Simulation summary

Formula  Space group  Case  lab value  Functional  Remark  Result
orthorhombic CaCl₂  No. 58  -  -  optB88-vdW  -  lowest optical phonon at the zone centre (negative if imaginary) 64.79 cm⁻¹
B₄N₃P  No. 215  -  -  PET-OMAD-S (machine-learned potential)  -  formation energy -0.65 eV per atom
GeSnS2Se2  -  sheet, on the lattice of ZrSnS2Se2  -  PBEsol  -  lowest optical phonon at the zone centre (negative if imaginary) 70.50 cm⁻¹
TaNi₃Cu₃Ga  No. 47  at 4 GPa  -  PBEsol  -  density of states within about 0.2 eV of the Fermi level 0.939 states/eV per atom
Pd₄AuAgSn₄  No. 6  -  -  SevenNet-l3i5 (machine-learned potential)  -  volume 20.1 Å³ per atom
InAlAsSb  P3m1  +0.5% uniaxial strain along [11-20]  -  PBEsol  -  lattice constant a 4.294 Å; lattice constant c 7.130 Å; density 4.919 g/cm³; mean distance to the nearest neighbour 2.610 Å; shortest distance from Al to its first shell of neighbours 2.567 Å; longest distance from Al to its first shell of neighbours 2.668 Å
B1 ZnTe  -  -  ZnTe (F-43m): shear modulus 23 GPa (polycrystal, 298 K), Young's modulus 60 GPa (polycrystal, 298 K)  PBEsol  -  density of states at the Fermi level 0.532 states/eV per atom; mean Fermi velocity 6.414 10⁵ m/s; shear modulus (Hill average) 23.28 GPa; Young's modulus (Hill average) 62.36 GPa; elastic constant C11 110.7 GPa; elastic constant C12 41.63 GPa
Si₇C₆Ge  No. 8  at 8 GPa  -  GFN1-xTB (tight binding)  -  volume 12.4 Å³ per atom
NiHI  No. 194  +0.75% uniaxial strain along [0001]  -  PBE  -  lattice constant a 4.399 Å; lattice constant c 6.506 Å; density 5.685 g/cm³; mean distance to the nearest neighbour 1.931 Å; shortest distance from H to its first shell of neighbours 1.626 Å; longest distance from H to its first shell of neighbours 1.626 Å
Hf₄CoIr₃Sb₄  No. 215  -  -  GW (G0W0 from PBEsol)  -  computed band gap 1.45 eV
LiZnF3  Cmcm  at 16 GPa  -  PBE  -  longest distance from F to its first shell of neighbours 2.009 Å; change in volume -15.88 %
Ba₂NbSnO₆  No. 123  -  -  PBEsol  doubtful  density of states within about 0.2 eV of the Fermi level 0.243 states/eV per atom